First-principles data

## otherwise hydrogen-saturated 2×1 silicon (001) surface, band of the Si-H stretch of SiH bonded to three Si (2 modes per cell) at the reacting site after the step Cl* + H* → HCl(g) (with one atom from each of two neighbouring top atoms that aren't dimerised (SiH-Cl and SiH-H); each site atom also has an outer H), A_cell = 2.4 nm²
GGA-PBEsol results
remark: not checked against measurements; the product may have lower forms; rough, from few k-points
infrared intensity per cell, sum of the two in-plane polarizations: 37 km/mol

## α-cristobalite SiO2(101) with 4.9 single silanols per nm², band of the C-H stretch of CH2 bonded to C and N (the lower in wavenumber of 2 such; one mode per cell) at the reacting site after the step O-H* + Hf(NEtMe)4 → O-Hf(NEtMe)3* + HNEtMe, 1.6 nm² cell
r2SCAN+rVV10 results
remark: not checked against measurements; the product may have lower forms
integrated IR absorption intensity per cell, polarised along the surface normal: 1.5 km/mol

## hydroxylated monoclinic HfO2(-111), with 2.3 terminal OH and 2.3 bridging OH per nm², band of the bend of OH bonded to two Hf (the 3rd highest in wavenumber of 5 such; one mode per cell) at the reacting site after the step (O)2HfCl2* + H2O → (O)2HfCl(OH)* + HCl (earlier: HfCl4 binds at O-H and loses Cl as HCl, then the grafted group loses Cl as HCl to another O-H), 1.3 nm² cell
GGA-PBEsol results
remark: not checked against measurements; the product may have lower forms
integrated IR absorption intensity per cell, polarised along the surface normal: 76 km/mol

## β-Si3N4(0001) with 6.0 NH2/nm² and 6.0 NH/nm², band of the scissor of NH2 bonded to Hf and Si (one mode per cell) at the reacting site after the step N-H* + Hf(NEtMe)4 → N-Hf(NEtMe)3* + HNEtMe, A_cell = 1.5 nm²
GGA-PBEsol results
remark: not checked against measurements; the product may have lower forms
integrated IR absorption intensity per cell, polarised along the surface normal: 5.2 km/mol